Computed values

YPt8 in I4/mmm; DFT-r2SCAN; computed band gap in the presence of spin-orbit coupling 0.00 eV
TaNi2Te2Se in P21/m; r2SCAN+rVV10; computed band gap in the presence of spin-orbit coupling 0.00 eV